compound & space group & theory & mean force-constant self-term for Zn [N/m] & mean force-constant self-term for Sc [N/m] & mean force-constant self-term for Ga [N/m] & mean force-constant self-term for O [N/m] \\
\hline
ZnScGaO4 & Imma, orthorhombic & r²SCAN & 148 & 289 & 250 & 207 \\